Calculated properties

At the rVV10 level, a 2D form of NbSn2S6 (C2/m, #12) (1 layer) shows a D(E) averaged from about 0.2 eV below to about 0.2 eV above EF of 0.235 states/eV per atom.